Simulation summary

Ag₃Au in Cmmm, No. 65, on the lattice of Ag3In by r2SCAN → D(E) averaged from about 0.2 eV below to about 0.2 eV above E_F 0.269 states/eV per atom
IrNiPt₂Si₂ in R3̄m, No. 166 by PBE → D(E) averaged from about 0.2 eV below to about 0.2 eV above E_F 0.601 states/eV per atom
Mo₂Ni in I4/mmm, No. 139, on the lattice of TiMo2 by LDA → D(E) averaged from about 0.2 eV below to about 0.2 eV above E_F 1.579 states/eV per atom
AsBaMnP in I4/mmm, No. 139 by PBE (remark: doubtful) → D(E) averaged from about 0.2 eV below to about 0.2 eV above E_F 0.278 states/eV per atom
Ni₆PdPt in Pmm2, No. 25, spins ferromagnetic by LDA → D(E) averaged from about 0.2 eV below to about 0.2 eV above E_F 1.843 states/eV per atom, spin polarization near the Fermi level -76.93 %, max. atomic spin moment m_s 0.713 μB
CoPdSi₄ in R3̄m, No. 166, at 10 GPa by LAK → D(E) averaged from about 0.2 eV below to about 0.2 eV above E_F 0.168 states/eV per atom
HfPbSe₂Te₂, isolated sheet by PBEsol → D(E) averaged from about 0.2 eV below to about 0.2 eV above E_F 0.400 states/eV per atom
LaO₂STi in P4/mmm, No. 123 by RPBE → D(E) averaged from about 0.2 eV below to about 0.2 eV above E_F 0.388 states/eV per atom
AgFe₂InTe₄ in I4̄2m, No. 121, +1.5% biaxial strain in the (001) plane, other dimensions held by PBEsol → D(E) averaged from about 0.2 eV below to about 0.2 eV above E_F 0.906 states/eV per atom, max. atomic spin moment m_s 2.870 μB, strain-induced change in total energy 3.992 meV/atom, direction-averaged in-plane stress σ_ip (positive for tension) 1.447 GPa
Mn6GaSn in P-6m2 by revPBE → D(E) averaged from about 0.2 eV below to about 0.2 eV above E_F 1.241 states/eV per atom, spin polarization near the Fermi level 33.30 %, max. atomic spin moment m_s 1.648 μB
Fe2AsI, sheet by rVV10 → D(E) averaged from about 0.2 eV below to about 0.2 eV above E_F 0.670 states/eV per atom, spin polarization near the Fermi level 4.22 %, max. atomic spin moment m_s 2.418 μB
LaZn in Pm-3m, on the lattice of YZn by LDA → D(E) averaged from about 0.2 eV below to about 0.2 eV above E_F 0.930 states/eV per atom, ⟨v_F⟩ 4.981 10⁵ m/s